At the LAK on r2SCAN geometries level, MgZnO$_2$ (Pmc2₁) containing 6.6×10²⁰ cm⁻³ Ce dopants on Zn sites (Ce occupancy of 3.12% of the Zn sites) (chemically ordered alloy, periodic neutral impurities, r2SCAN lattice of the undoped host, spin-orbit coupling neglected) (remark: not checked against measurements) shows a mean energy of the third-lowest majority-spin Ce f level in the conduction band (above the valence band edge) of 5.35 eV, a bottom of the third-lowest majority-spin Ce f level in the conduction band (above the valence band edge) of 5.16 eV, a top of the third-lowest majority-spin Ce f level in the conduction band (above the valence band edge) of 5.52 eV, a filling of the third-lowest majority-spin Ce f level in the conduction band of 0.0 % and a share on Ce of the third-lowest majority-spin Ce f level in the conduction band of 84 %.